Calculated properties

IrPd6Pt9P2 [Cm]
functional: DFT (r2SCAN)
magnetic moment: 0.00 μB per atom

Heusler ScAu2In
functional: DFT (r2SCAN)
magnetic moment: 0.00 μB per atom

Pr2O2Te [I4/mmm]
functional: DFT (r2SCAN)
remark: 4f moments left out
magnetic moment: 0.00 μB per atom

Ca2Rh5B4 [Fmmm]
functional: DFT (r2SCAN)
magnetic moment: 0.00 μB per atom

SrCaAs2O7 [C2]
functional: r2SCAN+rVV10
magnetic moment: 0.00 μB per atom

Co2ZrIn [Fm-3m]
functional: DFT (r2SCAN)
magnetic moment: 0.00 μB per atom

Cs2LiTlF6 [P-3m1]
functional: DFT (r2SCAN)
magnetic moment: 0.00 μB per atom

KCaBi [P4/nmm]
functional: DFT (r2SCAN)
magnetic moment: 0.00 μB per atom

LiNi2Si [Fm-3m]
functional: DFT (r2SCAN)
magnetic moment: 0.00 μB per atom

Cs3CuTiSe4 [P2/c]
functional: DFT (r2SCAN)
magnetic moment: 0.00 μB per atom

Rb2Ge2Se5 [C2/c]
functional: r2SCAN+rVV10
magnetic moment: 0.00 μB per atom

ZrAuAl [Pnma]
functional: DFT (r2SCAN)
magnetic moment: 0.17 μB per atom

Tl2SrO2 [P-3m1]
functional: DFT (r2SCAN)
magnetic moment: 0.00 μB per atom

Cs3Na2LiSb2 [P6_3/mmc]
functional: DFT (r2SCAN)
magnetic moment: 0.00 μB per atom

AgHg2Te2I [Imm2]
functional: HSE06+D3
magnetic moment: 0.00 μB per atom

half-Heusler TiPdSn [F-43m]
functional: r2SCAN+rVV10
magnetic moment: 0.00 μB per atom